First-principles data

Q: What does RPBE give for an ordered alloy with In on 1 of 2 Ga sites in GaN [P63mc] (wurtzite structure, neutral GaInN2 cell of symmetry P3m1, In fills whole (0001) planes, in tension along [0001], other stresses relaxed) (remark: not checked against measurements; earlier instabilities weren't tested)?
A: The ideal tensile strength (first peak of the true stress) is 22.5 GPa, the engineering tensile strain at the peak stress is 13.8 % and the change in the ideal tensile strength from the pure host's is -13.7 %.

Q: What does HSE06 on r²SCAN geometries give for ordered B-for-Al substitution (1 per 2 Al sites) in AlN (aluminum nitride) [P6_3mc] (wurtzite structure, neutral AlBN2 cell of symmetry P3m1, B fills whole (0001) planes, in tension along [0001], other stresses relaxed) (remark: not checked against measurements; earlier instabilities weren't tested)?
A: The ideal tensile strength (estimated at r2SCAN's peak strain) is 58.7 GPa.

Task: estimate the RPBE result for Mo [Im-3m] (in tension along [211], other stresses relaxed) (remark: the same calculation in r2SCAN missed its lab check).
Answer: ideal tensile strength (first peak of the true stress) 25.5 GPa

Q: What does r2SCAN give for C [Fd-3m] (under a constant hydrostatic pressure of 8 GPa, in tension along [111], other stresses relaxed, stress and strain counted from the hydrostatic state) (remark: not checked against measurements)?
A: The ideal tensile strength (first peak of the true stress) is 94.5 GPa and the engineering tensile strain at the peak stress is 13.8 %.

Task: estimate the r2SCAN result for ordered O-for-Si substitution (1 per 16 Si sites) in Si [Fd-3m] (neutral Si15O cell of symmetry Imm2, in tension along [111], other stresses relaxed) (remark: not checked against measurements; the cell distorts with no load, and only one orientation of that was followed; earlier instabilities weren't tested).
Answer: ideal tensile strength (first peak of the true stress) 17.5 GPa, engineering tensile strain at the peak stress 17.5 % and change in the ideal tensile strength from the pure host's -18.2 %

Task: estimate the PBEsol result for HfO2 [P21/c] (baddeleyite structure, axes a < b < c, β = 100°, in tension along [010], other stresses relaxed) (remark: the same calculation in r2SCAN missed its lab check).
Answer: ideal tensile strength (first peak of the true stress) 27.7 GPa

Q: What does PBEsol give for GaAs [F-43m] (in tension along [210], other stresses relaxed) (remark: the same calculation in r2SCAN missed its lab check)?
A: The ideal tensile strength (first peak of the true stress) is 12.7 GPa.

Q: What does RPBE give for Ni substituting for W at the Σ7 (321)[-111] symmetric tilt grain boundary in bcc W (one Ni atom per 0.38 nm² of boundary, pulled along its normal at 0 K with the lateral lattice held, 60-site bicrystal 5.5 Å across at its narrowest with boundaries 13 Å apart) (remark: not checked against measurements; usually a few % past an instability)?
A: The ideal tensile strength (the highest normal stress) is 29.2 GPa.

Task: estimate the r2SCAN result for TiSi2 (titanium silicide) [Fddd] (C54 structure, axes b < a < c, in tension along [010], other stresses relaxed) (remark: this method missed its lab check).
Answer: ideal tensile strength (first peak of the true stress) 28.5 GPa and ratio of the ideal strength to the Young's modulus 0.089

Q: What does r2SCAN give for In [I4/mmm] (body-centred tetragonal structure, in tension along [001], other stresses relaxed) (remark: this method missed its lab check; in r2SCAN the structure is unstable, or nearly so, even before it's strained; earlier instabilities weren't tested)?
A: The ideal tensile strength (first peak of the true stress) is 4.57 GPa and the ratio of the ideal strength to the Young's modulus is 0.423.

Task: estimate the PBEsol result for Rh [Fm-3m] (in tension along [111], other stresses relaxed) (remark: the same calculation in r2SCAN missed its lab check; in r2SCAN an instability sets in before the peak).
Answer: ideal tensile strength (first peak of the true stress) 43.0 GPa

Task: estimate the r2SCAN result for CdTe (cadmium telluride) [F-43m] (in tension along [110], other stresses relaxed) (remark: this method missed its lab check).
Answer: ideal tensile strength (first peak of the true stress) 4.93 GPa and ratio of the ideal strength to the Young's modulus 0.123